Computed values

crystal; case; method; remark; Mo–N separation at the saddle point for the bond that breaks [Å]; minimum possible magnitude of the transition state's imaginary frequency [cm^-1]
clean Pt(111); reaction Mo(NtBu)2(NMe2)2 → Mo(NtBu)2(NMe2)* + NMe2* (Mo(NtBu)2(NMe2)2 = bis(tert-butylimido)bis(dimethylamido)molybdenum), 1.07 nm² cell; r2SCAN+rVV10; "its electronic state is in doubt; the saddle may be that of another motion"; 3.10; 49